Calculated properties

Within DFT-PBEsol, Mo in the symmetric tilt Σ3(112)/[11̄0] GB of fcc Cu (one solute per 0.63 nm² of boundary area) (remark: only its sign in r2SCAN was checked against measurements) is found to have a Rice-Wang change in the work of separation per solute atom (negative if embrittling) (solute at its most stable site on either fracture surface) of 0.15 eV.